Task: estimate the r2SCAN on HSE06 geometries result for Ni replacing Si in 4H-SiC (4H polytype, charge +1, spin 1/2, on the hexagonal site of Si, about Cs symmetry, nucleus: C with 3 Si at 1.89 to 1.91 Å and 1 Ni at 1.92 Å, 1.92 Å from the atom with the most spin, mean of 2 alike) (remark: in a test radical the isotropic part was over 25% off the all-electron value).
Answer: isotropic ¹³C hyperfine coupling a 8.93 MHz and axial ¹³C hyperfine coupling b (A∥ = a + 2b) 6.78 MHz